P2Te4O13 (#14) / r2SCAN+rVV10 and r2SCAN / effective longitudinal optical phonon frequency 59 meV
Ti3Zr2Pb5O15 (#25) / r2SCAN / effective longitudinal optical phonon frequency 51 meV
SrZnOS (P63mc) / r2SCAN / effective longitudinal optical phonon frequency 45 meV
AlCaAsO (#186) / r2SCAN / effective longitudinal optical phonon frequency 47 meV
RhInZnO4 (#74) / r2SCAN / effective longitudinal optical phonon frequency 55 meV
half-Heusler SnPdTi / r2SCAN / effective longitudinal optical phonon frequency 30 meV
half-Heusler SnRhNb / r2SCAN / effective longitudinal optical phonon frequency 32 meV
rock salt SrPo / r2SCAN+rVV10 and r2SCAN / effective longitudinal optical phonon frequency 18 meV